Calculated properties

Q: What does r2SCAN-D4//ωB97X-D3(BJ) give for the gas-phase dissociation AlEt → Al + C2H5 (remark: not checked against measurements)?
A: The ΔE_diss(0 K) is 2.48 eV.

Q: What does PBEsol on rescaled r2SCAN geometries give for an isolated [110] wire in vacuum, 0.8 nm in diameter, of PtAl [#198] (24-atom Al12Pt12 repeat unit, axial transport at 300 K) (remark: not checked against measurements)?
A: The G_ball is 2.81 G₀, the ballistic electrical conductance divided by cross-section area is 0.433 ×10¹⁵ S/m², the ratio of ballistic conductance per cross-sectional area to that of the bulk is 2.14 and the electrical conductivity normalized to the bulk value for the same constant relaxation time is 1.10.

Task: estimate the HSE06 on r2SCAN geometries result for an In atom (bonded to 5 O; to 6 O without the defect; 2.71 Å from the defect) at an O vacancy holding one H (charge -1; as H on metal; the missing O was bonded to 3 In; nearest metals In at 1.9 Å, In at 2.0 Å, In at 2.4 Å, In at 2.7 Å and Zn at 4.0 Å) in amorphous InZnO_x (In/Zn = 5/1) (remark: such values missed their lab check, which had only other elements; a learned potential made the glass; the structure isn't a minimum in HSE06; it may ionize in a larger cell; metals trap two of the electrons, and in HSE06 such forms are almost never as stable as charge +1).
Answer: indium-115 quadrupolar coupling C_Q 247 MHz

Q: What does HSE06 on r2SCAN geometries give for an ordered alloy with scandium at a site fraction x = 1/6 on the aluminum sublattice of AlN [#186] (wurtzite phase, neutral Al5ScN6 cell with P31m symmetry, sheared on the (10-10) plane in the [-12-10] direction, all other stresses relaxed to zero) (remark: not checked against measurements; earlier instabilities weren't tested)?
A: The ideal shear strength τ_max (estimated at the strain where the r2SCAN stress peaks) is 14.2 GPa.

Q: What does scalar-relativistic r2SCAN give for an isolated pair of neutral Mn and Ta atoms (lowest electronic state found, relative to the separate atoms) (remark: not checked against measurements)?
A: The E_int at R = 0.3 Å is 10045.4 eV, the E_int at R = 0.35 Å is 6672.6 eV, the E_int at R = 0.4 Å is 4518.3 eV, the E_int at R = 0.45 Å is 3135.5 eV, the E_int at R = 0.5 Å is 2235.9 eV and the E_int at R = 0.6 Å is 1202.8 eV.

Q: What does HSE06 give for the N-Al pair (N_O–Al_Ga) in InGaZnO4 [#10] (cation-ordered cell, minimum-energy defect configuration for every charge state) (remark: the pair may not be bound; its two charges lie on unlike sites or axes; not checked against measurements)?
A: The (0/1-) thermodynamic transition level above the valence band edge is 2.27 eV, the dε(0/-1)/dP, referenced to the VBM is -5 meV/GPa and the d(EC − ET)/dp, 0/-1 level is 28 meV/GPa.

Task: estimate the harmonic transition-state theory on r2SCAN+rVV10//rev-vdW-DF2 result for the reaction cyclo[C(CCH2)CCHCHCH]* → cyclo[CCCHCHCH]* + CH2C* on Ru/Si-terminated CsCl-type RuSi(110) (remark: the same calculation in rev-vdW-DF2 missed its lab check on barriers).
Answer: lg(k_fwd/s⁻¹) at 200 °C -5.2, lg(k_fwd/s⁻¹) at 300 °C -1.9, lg(k_fwd/s⁻¹) at 400 °C 0.4 and log10(k_rev/s⁻¹) at 300 °C, per site at unit coverages 6.0

Q: What does transition-state theory on r2SCAN+rVV10 give for the reaction MoCl5 → MoCl4* + Cl* at a full inhibitor layer of butanethiol (bound by BuSH → C4H9S* + H*; 5.1 per nm²), less one molecule per cell, on clean C54-TiSi2(001) (surface cell area 1.57 nm², p = 10 Pa) (remark: not checked against measurements; no saddle was found; the product can fall back, so it assumes a further step that takes 1 s; the products lie above the transition state; the slab has a lower form; with estimated vibrations)?
A: The log10(net TOF / s⁻¹) at 250 °C, without competing reactions is -11.8, the log10(net TOF / s⁻¹) at 400 °C, without competing reactions is -9.1 and the log10(net TOF / s⁻¹) at 550 °C, without competing reactions is -8.1.

Q: What does ωB97M-V//r2SCAN+rVV10 give for the reaction [C2H3O2]* + Hf(MeCp)2Me(OMe) → Me* + [C2H3O2]Hf(MeCp)2(OMe) (Hf(MeCp)2Me(OMe) = methoxo(methyl)bis(methylcyclopentadienyl)hafnium) at a full inhibitor layer of acetic acid (bound by AcOH + OH* → C2H3O2* + H2O; 3.4 per nm²), less one molecule per cell, on amorphous SiO2 film surface with an areal OH density of 4.1/nm² (simulation cell cross-section 1.45 nm²) (remark: not checked against measurements; one patch of a glass that a learned potential made; the slab has a lower form)?
A: The reaction energy with the products still adsorbed, referenced to the separated reactants is -1.54 eV.

Task: estimate the harmonic transition-state theory on r2SCAN+rVV10//rev-vdW-DF2 result for CH3F_ads → CH3_ads + F_ads on aluminum-terminated Al3Ti(110) (remark: the same calculation in rev-vdW-DF2 missed its lab check on barriers; may include the slab's own magnetism).
Answer: lg(k_fwd/s⁻¹) at 200 °C 8.0, lg(k_fwd/s⁻¹) at 300 °C 8.8, lg(k_fwd/s⁻¹) at 400 °C 9.5, log10(k_rev/s⁻¹) at 300 °C, per site at unit coverages -8.1 and log10 of the reaction probability per incident gas molecule at 300 °C -3.4

Q: What does ωB97M-V without VV10//ωB97X-D3(BJ) give for gaseous Cr(acac)3 (name: tris(acetylacetonato)chromium)?
A: The dipole moment is 0.13 D.

Q: What does RPBE give for an O vacancy near the interface of HfO2/SiO2 on Si0.75Ge0.25(001) strained to Si (0.7 Å into the amorphous SiO2 from interface 1, the upper (001) face of Si0.75Ge0.25 against SiO2, total charge 0, reaction: Si-Si + H2 → Si-H + H-Si) (remark: one path at one site in one model; not checked against measurements)?
A: The ΔETS vs. neutral site + H2(g) is 1.86 eV and the final-state energy, EFS, with the bare neutral site and H2 in the gas phase as the energy zero is -0.37 eV.

Q: What does optB88-vdW//rev-vdW-DF2 give for a (100)-oriented surface of NiSi [#62] (outer planes as cut: Si/Ni/Ni/Si at depths of 0.0/0.9/1.0/1.9 Å, axes: 5.2 × 3.4 × 5.6 Å) (remark: not checked against measurements)?
A: The surface energy per unit area is 2.19 J m⁻².

Task: estimate the r2SCAN result for an O atom (bonded to 2 In and 1 Zn; to 2 In and 2 Zn without the defect; 2.53 Å from the defect) at an O vacancy (charge +2; the missing O was bonded to 2 In and 2 Zn; nearest metals In at 2.2 Å, Zn at 2.5 Å, Zn at 2.5 Å, In at 2.7 Å and In at 3.2 Å) in amorphous InZnO_x (In/Zn = 1/3) (remark: not checked against measurements; a learned potential made the glass; without the cell's charged background, about 0.2 eV higher per unit of positive charge; with the core hole its sign may differ).
Answer: O 1s XPS binding energy shift (initial-state approximation) referenced to the mean of all O sites in the defect-free film -0.02 eV and ΔEB(O 1s, initial state) with respect to the same site in the defect-free cell 0.32 eV

Q: What does r2SCAN-D4/SMD//B3LYP-D4 give for the aqueous cleavage of the Si-O bond of SiF3-OB(OH)3⁻ (a cluster model of borosilicate glass) by water (pure water, 3 explicit water molecules added, via the associative pathway) (remark: this method missed its lab check; no saddle was found, so a constrained structure stands in for it)?
A: The relative Gibbs energy of TS4 (Si-O bond breaking, 25 °C, separated reactants set to zero) is 14.4 kJ mol⁻¹.

Q: What does PBEsol ΔSCF on r2SCAN+rVV10 geometries give for a C atom (in C8H10O2Ru; bonded to 3 C and Ru; one of 2 alike) of the adsorbed product of the step Ru(dmbd)(CO)3 → Ru(dmbd)(CO)2* + CO* (dmbd = 2,3-dimethylbutadiene) on bare TiN(100) (coverage 0.86 per nm²) (remark: its lab check passed, but had no case like this; the product may have lower forms; a charge-transfer final state, so the main line may lie higher)?
A: The BE(C 1s) relative to the Fermi edge with single-line experimental calibration is 285.08 eV.

Q: What does r2SCAN+rVV10//rev-vdW-DF2 give for the reaction Ti(cyclo[CCHCHCHCH])(N(CH3)2)3* → Ti(N(CH3)2)3* + cyclo[CCHCHCHCH]* on Si-terminated TiSi(210) (axes b < c < a) (remark: this method puts whole depositions too far uphill)?
A: The reaction energy relative to isolated adsorbed species, without coadsorbate interactions is -0.56 eV.

Task: estimate the HSE06 + transition-state theory with a kT/h prefactor result for a Si DB with two Si and one O nearest neighbours near the interface of Si(001)/SiO2/HfO2:Al (0.5 Å into the Si from interface 1, the upper (001) face of Si against SiO2, total charge 0, reaction: Si• + H2 → Si-H + H) (remark: one path at one site in one model; this method missed its lab check).
Answer: common logarithm of the forward rate coefficient in s⁻¹, with zero-point correction, at 125 °C 2.8 and common logarithm of the forward rate coefficient in s⁻¹, with zero-point correction, at 400 °C 7.1

Q: What does r2SCAN give for near-interface trivalent silicon (two Si back bonds, one O back bond), Al2O3 on Si(001) (0.6 Å into the Si from interface 1, the upper (001) face of Si against Al2O3, total charge +1, reaction: Si-H + H in a bond of the channel → bare Si + H2) (remark: one path at one site in one model; an end point may not be fully relaxed; more than one step, with one saddle converged; the path dips below its end; the same calculation in HSE06 missed its lab check)?
A: The energy of the transition state relative to the final state is 0.66 eV.

Task: estimate the PBEsol result for rock salt AlN with B on 4.17% of the cation sites (stress-free, one quasi-random Al46B2N48 cell) (remark: not checked against measurements).
Answer: a-axis lattice parameter 4.048 angstrom

Q: What does dielectric-dependent range-separated hybrid r2SCAN give for the W interstitial embedded within the layer of free-standing single-layer Janus 2H-WSSe (remark: the same atoms are lower as another defect; a charge between them is left out, and may be lower; such values missed their lab check)?
A: The (0/2-) thermodynamic transition level above the valence band edge is 2.58 eV, the (0/2-) thermodynamic transition level below the conduction band edge is 0.18 eV and the (0/-2) charge transition level relative to the vacuum level is -3.53 eV.

Q: What does r2SCAN on HSE06 geometries give for N on O's site next to a vacancy of Zn in wurtzite ZnO [P63mc] (charge 0, spin 1/2, about C1 symmetry, nucleus: Zn with 3 O at 1.96 to 2.02 Å and 1 N at 1.99 Å, 1.99 Å from the atom with the most spin) (remark: this charge is never the stable one)?
A: The site spin magnetisation (Voronoi-cell integration) is 0.010 electrons.

Task: estimate the r2SCAN on r2SCAN+rVV10 geometries result for a surface W atom (bonded to 10 W, and to 2 C of the adsorbate; 0.1 Å above the adsorbate-free surface's top heavy atom) beside intact adsorbed Ru(EtCp)2 on bare W(110) slab (0.88 nm⁻² coverage) (remark: partly dissociated, with a bond stretched by over 18%).
Answer: W Bader charge (ground state) 0.27 e and Bader charge on core-ionised W, counting the hole's positive charge -0.31 e

Q: What does RPBE on r2SCAN+rVV10 geometries give for a shorted capacitor of wurtzite GaN (0001) between Al(111) electrodes (8 cation planes thick, fcc Al strained to fit the film, single domain) (remark: not checked against measurements; an electrode reconstructed; an interface reacted; sensitive to the k-mesh)?
A: The electric field in the film perpendicular to the interfaces (positive in the polarisation direction) is 0.9 MV/cm.